DFT results

[r²SCAN+rVV10] monoclinic BaMo2O5F4 (space group P21): calculated energy band gap = 2.3 eV
[evGW0] tetragonal Ti2Fe4GeSi (space group P4/mmm): calculated energy band gap = 0.7 eV